SrMgZn in P4/nmm by DFT (r2SCAN) -> volume 28 Å³ per atom